First-principles data

## Hf6ON2(11-21) (P-31m)
DFT-r2SCAN results
E_vac − E_F: 3.85 eV

## ScTiRu2 (P4/mmm), (101) surface
DFT-PBEsol results
E_vac − E_F: 3.91 eV

## V2Mo3H (I-4m2), (114) surface
DFT-PBEsol results
E_vac − E_F: 3.91 eV

## Li5Ag4Sb3 (I-4m2), (100) surface
DFT-r2SCAN results
E_vac − E_F: 3.67 eV

## Zn4Pt(110) (I4/m)
DFT-r2SCAN results
E_vac − E_F: 3.56 eV

## Zr2O (Pnnm), (001) surface
DFT-r2SCAN results
E_vac − E_F: 3.20 eV

## In2Nb3Ca(001) (P4/mmm)
DFT-r2SCAN results
E_vac − E_F: 2.57 eV

## Mg5Tl2Ga (I4/mcm), (301) surface
DFT-r2SCAN results
E_vac − E_F: 3.79 eV

## La5Ge3N (P4/ncc), (101) surface
DFT-PBEsol results
E_vac − E_F: 2.69 eV

## Cd2Au2Cs(101) (I4/mmm)
r²SCAN+rVV10 results
E_vac − E_F: 2.33 eV

## Zn2Pt3Ba(041) (Cmmm)
r²SCAN+rVV10 results
E_vac − E_F: 3.43 eV

## ScIn4S7 (C2/m), (100) surface
r²SCAN+rVV10 results
E_vac − E_F: 4.46 eV

## Mn3LiGe2Te6(131) (C2/m)
DFT-r2SCAN results
E_vac − E_F: 4.73 eV

## CuPd6Fe2(010) (Fmmm)
DFT-r2SCAN results
E_vac − E_F: 4.70 eV

## C49 TiSi2 (Cmcm), (130) surface
r²SCAN+rVV10 results
E_vac − E_F: 4.40 eV
experiment: TiSi2 (Fddd): work function = 4 eV

## VH2 (I4/mmm), (101) surface
DFT-r2SCAN results
E_vac − E_F: 4.29 eV

## MgLi2Ge3(130) (Cmcm)
r²SCAN+rVV10 results
E_vac − E_F: 3.96 eV

## Au2CaSi2(103) (I4/mmm)
DFT-PBEsol results
E_vac − E_F: 4.27 eV

## Ga3Tb(0001) (P63/mmc)
DFT-r2SCAN results
E_vac − E_F: 3.88 eV

## Sn2InLi3(111) (Cmcm)
r²SCAN+rVV10 results
E_vac − E_F: 3.70 eV

## TiNb2 (P21/m), (610) surface
r²SCAN+rVV10 results
E_vac − E_F: 4.59 eV

## SnRuMn(001) (Pnma)
DFT-r2SCAN results
E_vac − E_F: 4.87 eV

## In3O4(100) (Fd-3m)
r²SCAN+rVV10 results
E_vac − E_F: 3.65 eV

## NiCoSc2(221) (Fm-3m)
r²SCAN+rVV10 results
E_vac − E_F: 3.50 eV